DFT results

low-density a-InGaZnO4 (ρ = 5.53 g/cm³), O atom (bonded to 2 In and 1 Ga; 2.87 Å from the defect) at an O vacancy holding one H (charge -1; as H on metal; the missing O was bonded to 1 In and 2 Ga; nearest metals Ga at 1.6 Å, In at 2.1 Å, Ga at 2.5 Å, Zn at 3.4 Å and In at 3.5 Å); LAK on r2SCAN geometries (remark: such values missed their lab check; a learned potential made the glass; metals trap two of the electrons, and in HSE06 such forms are almost never as stable as charge +1; includes a lasting rearrangement of the glass); C_Q(¹⁷O): 4.44 MHz